Computed values

monoclinic AlAsGeSr2 [P2_1/m]
functional: HSE
calculated band gap: 0.61 eV

orthorhombic HgSeTe3Zn3 [Amm2], indium atom occupying a zinc lattice site (In_Zn) (next to 1 Se and 3 Te), site fraction 1/12
functional: r²SCAN
substitution energy: 0.94 eV

MgO2 [Pa-3], Re substituting for Mg, 1 in 8
functional: HSE
net spin moment of the cell: 1 μB
largest spin moment on one atom: 0.572 μB

MoPd8 [I4/mmm], (110) surface, 11.6 Å film
functional: r²SCAN
calculated band gap: 0.00 eV

BiCaPd, film, in (110) orientation,, ~7 Å thick, outermost Ca replaced by Y
functional: GGA-PBEsol
work function: 4.08 eV

Pt3Cu2 [R-3m], (0001) surface, 10.8 Å film
functional: N12
remark: doubtful: it includes the strain energy of another functional's geometry
surface energy: 1.08 J/m²

cubic Se2Ti (001) surface [Fd-3m], 5.0 Å slab
functional: r²SCAN+SOC
remark: doubtful: it includes the strain energy of another functional's geometry
surface energy: 0.37 J/m²

monoclinic Ni3Sn2 [C2/m]
functional: HSE
density of states within about 0.4 eV of the Fermi level: 0.396 states/eV per atom

tetragonal Al2Sc3Zn (110) surface [P4/mmm], 9.3 Å slab
functional: r²SCAN+rVV10
remark: doubtful: the cells may differ in a second way, such as a distortion that only some of them made, so their differences needn't come from the stated change
surface energy: 1.55 J/m²

tetragonal C8Hf7Sr [P4/mmm], distant dopant pair
functional: LDA
density of states within about 0.4 eV of the Fermi level: 0.288 states/eV per atom

monoclinic Ca3Sr4Zn2 (010) surface [C2/m], 8.5 Å slab
functional: HSEsol
density of states within about 0.2 eV of the Fermi level: 0.973 states/eV per atom

trigonal S2Se6Sn3Ti [P3m1], scandium atom occupying a titanium lattice site (Sc_Ti), site fraction 1/4
functional: r²SCAN+D3(BJ)
lattice constant a: 3.739 Å
lattice constant c: 24.25 Å
mean distance from the doped site to its 6 nearest neighbours: 2.679 Å
change in volume per atom: 0.175 %